First-principles data

rev-vdW-DF2 predicts that Si3H8 adsorbed on the CH3-precovered Si-terminated NbSi2(10-12) surface (7.8 CH3/nm²) (periodic surface cell of 1.53 square nanometres) (remark: this method missed its lab check on clean surfaces; the surface itself rearranges; it may split as it lands; an adsorbed state may be short-lived; may include a further rebuilding of the surface; it binds differently on the clean surface) has a shift in adsorption energy vs. the clean surface (positive if weaker) of 1.11 eV. HSE06 ΔSCF on r2SCAN geometries predicts that a magnesium–fluorine defect pair (Mg_Si–F_C) in 4H-SiC (4H polytype, charge -1, on the C site with 4 Si at 1.89 Å and the Si site with 4 C at 1.89 to 1.90 Å, atom: F with 1 Si at 1.64 Å and 1 Mg at 1.90 Å, part of the defect) (remark: such values missed their lab check, which had only other elements) has a F 1s BE shift referenced to the fluorine-on-carbon defect with charge +1 of -1.24 eV. LAK on r2SCAN geometries predicts that an H atom (neighbours Ga at 1.56 Å (which has 3 O), In at 2.29 Å (5 O); nearest O at 2.69 and 2.73 Å) at an O vacancy holding one H (charge +1; as H on metal; the missing O was bonded to 1 In and 2 Ga; nearest metals Ga at 1.8 Å, In at 2.3 Å, Ga at 3.0 Å, Ga at 3.6 Å and Ga at 3.7 Å) in amorphous In-Ga oxide (In:Ga = 1:5) (remark: such values missed their lab check, which had only other elements; a learned potential made the glass; includes a lasting rearrangement of the glass) has a ²H quadrupole coupling constant C_Q of 0.084 MHz and an electric field gradient asymmetry parameter of 0.13. rev-vdW-DF2 gives AlH(CH3)2I on Al/Cu-terminated θ-CuAl2(101) (remark: a bond is so stretched that an adsorbate may be little more than its pieces; some starts fell apart, so it may be short-lived) a minimum adsorbate–surface Al–Cu distance of 2.51 Å, a shortest bond between an Al atom of the adsorbate and an Al atom of the surface of 2.94 Å, a minimum adsorbate–surface H–Cu distance of 1.68 Å, a minimum adsorbate–surface H–Al distance of 1.81 Å, a minimum adsorbate–surface I–Al distance of 2.74 Å and a minimum adsorbate–surface I–Cu distance of 2.83 Å. r2SCAN+rVV10 predicts that an N atom (in C6H18N3Ti; bonded to 2 C and Ti; one of 2 alike) of the adsorbed product of the step Ti(NMe2)4 → Ti(NMe2)3* + NMe2* on clean Ni(111) surface (surface coverage 1.20 nm⁻²) (remark: the product may have lower forms) has a bond length d(N-C) of 1.45 Å, a bond length d(N-Ti) of 1.93 Å and a height along the surface normal, measured from the adsorbate-free slab's topmost heavy atom of 3.4 Å. rev-vdW-DF2 gives Hf(MeCp)2(NH3) adsorbed on Hf/N-terminated HfN(100) (remark: some starts fell apart, so it may be short-lived) a Hf–N bond length in the adsorbate of 2.44 Å. RPBE//r2SCAN+rVV10 gives the reaction CCl4(g) → CCl3* + Cl* (dissociative adsorption) at the two atoms of one dimer (bare As and bare As) on clean GaAs(001)-c(4×4)β (the dimer is the middle one of its block, 1.28 nm² cell) (remark: r2SCAN+rVV10 missed its lab check on barriers; its electronic state is in doubt; the path was followed in a higher electronic state; the saddle may be that of another motion) a reaction barrier, largest energy increase from a minimum to a saddle of 1.25 eV, a TS energy vs. separated reactants of 1.48 eV, an activation energy of the reverse step, largest rise from a minimum to a saddle of 0.59 eV and an energetic span δE, max(E_j − E_i) with state j after state i of 1.48 eV. PBEsol predicts that the band of the rock of CH2 bonded to Al and C (mixed with the Al-C stretch of CH2 bonded to Al and C; the lower in wavenumber of 2 such; one mode per cell) at the reacting site after the step O-H* + AlEt3 → O-AlEt2* + C2H6 on hydroxylated (-111)-oriented monoclinic HfO2 surface with 2.3 × 10¹⁴ terminal and 2.3 × 10¹⁴ bridging OH per cm² (slab model with a cell area of 1.3 nm²) (remark: not checked against measurements; the product may have lower forms; rough, from few k-points) has an IR intensity per cell summed over both in-plane directions of 120 km/mol. one-shot HSE06 on r2SCAN+rVV10 orbitals and geometries gives a free-standing (-111) slab of monoclinic (P21/c) ZrO2 with 6 cation layers (clean film with 2 La on the Zr sublattice and 1 O vacancy per cell (A = 44 Å²), La in the second-outermost cation layer) (remark: the same calculation in r2SCAN+rVV10 missed its lab check; includes a move of the O vacancy to the surface) a La segregation energy with respect to the middle of the slab (negative values favour segregation) of -0.396 eV per La. r2SCAN on r2SCAN+rVV10 geometries gives a surface Ir atom (bonded to 9 Ir, and to C and Co of the adsorbate; 0.3 Å above the adsorbate-free surface's top heavy atom; one of 2 alike) beside reacted dicobalt hexacarbonyl tert-butylacetylene (split into C10H9Co2O4 (on Ir), 2 × CO (on Ir) and H (on Ir)) on bare Ir(111) (coverage 0.63 per nm²) (remark: other products may be lower) a Bader effective charge of iridium in the ground state of 0.06 e and a Bader charge of Ir with the core hole (hole charge included) of -0.08 e. ωB97X-D3(BJ) predicts that the reactant-complex minimum on the gas-phase potential energy surface for the oxidative addition MoI4 + H2O → MoH(OH)I4 (S = 1) has a S − S(separated reactants) at 298 K and 1 bar of -124.1 J/(mol K), a total Hirshfeld charge of the reactant 1 fragment of -0.15 e and a net spin population on the first reactant fragment of 1.97. RPBE predicts that interstitial N next to a vacancy of Al in Al2Sc (Fd-3m) (remark: not checked against measurements) has a formation energy relative to the most stable N site in the extreme Al-rich limit, where a native defect has zero formation energy of 1.50 eV, a formation energy relative to the most stable N site in the extreme Sc-rich limit, where a native defect has zero formation energy of 0.57 eV and an E_f − E_f,min for N sites at mid-range chemical potentials of 1.04 eV. harmonic transition-state theory on optB88-vdW//rev-vdW-DF2 gives the reaction H2* → 2 H* on Ru/Si-terminated CsCl-type RuSi(110) precovered with 8.2 Cl per nm² (periodic surface cell of 0.97 square nanometres) (remark: the same calculation in rev-vdW-DF2 missed its lab check on clean surfaces' barriers; the layer has a lower arrangement that the search missed; the surface itself rearranges; the search may have missed a lower arrangement of the layer) a common logarithm of the reaction probability per surface collision from the gas phase at 300 °C, layer blocking not included of -7.7. HISS gives Cd on Ga's site next to Cd on Ga's site in wurtzite GaN (P63mc) (net spin 1 μB at charge -1 and 0 μB at charge -2) (remark: the pair isn't bound at some charges; such values missed their lab check) an E_em^vert (e⁻ capture, initial q = -1) of 1.86 eV, a vertical optical transition energy for electron ionization at q = -2 of 2.91 eV, an E_em^vert (h⁺ capture, initial q = -2) of 1.15 eV and a vertical optical transition energy for hole ionization at q = -1 of 2.20 eV. r²SCAN predicts that Ni_Si at a 60-degree perfect dislocation in Si (#227) (Burgers vector 1/2⟨110⟩, line along ⟨110⟩, glide plane (111), core structure: glide set, with a 5/7 ring and its core atoms paired along the line, one defect per 15.4 Å of line) has a nearest-neighbour distance of Ni in the bulk, charge state -1 of 2.25 Å, a net charge on the nickel atom from Löwdin population analysis, for the bulk defect with total charge -1 of 0.61 e and a Hirshfeld μ(Ni), bulk site, charge state -1 of 1.00 Bohr magnetons. transition-state theory on rev-vdW-DF2//r2SCAN+rVV10 gives the reaction N-SiH2(NMe2)* + NH3 → N-SiH2(NH2)* + HNMe2 (co-reactant's ligand exchange; following N-H* + SiH2(NMe2)2 → N-SiH2(NMe2)* + HNMe2; the grafted Si is bonded to one NH of the surface) on NH2/NH-terminated β-Si3N4(0001) (6.0 and 6.0 nm⁻², respectively) (computational cell spanning 1.50 nm^2) (remark: r2SCAN+rVV10 missed its lab check on barriers) a log10(r/s⁻¹) per free site from the gas at 1 Torr and 100 °C of -12.0, a log10(r/s⁻¹) per free site from the gas at 1 Torr and 200 °C of -9.0, a log10(r/s⁻¹) per free site from the gas at 1 Torr and 300 °C of -7.0, a log10(r/s⁻¹) per free site from the gas at 1 Torr and 400 °C of -5.6, a log10 k for the surface reaction of the adsorbed reactant (k in s⁻¹, 100 °C) of -7.3 and a log10 k for the surface reaction of the adsorbed reactant (k in s⁻¹, 200 °C) of -3.7.